[PBEsol on HSE06 geometries] monoclinic zirconia, (Ga_{Zr} + V_{O}) complex, charge +2, spin 1/2, on the O site with 3 Zr at a mean 2.09 Å, about C1 symmetry, nucleus: Zr with 7 O at 2.03 to 2.68 Å, 2.68 Å from the atom with the most spin (remark: the isotropic part is numerically unsure by about 3 MHz; the isotropic part lacks core polarization): isotropic ⁹¹Zr hyperfine coupling a = 2.66 MHz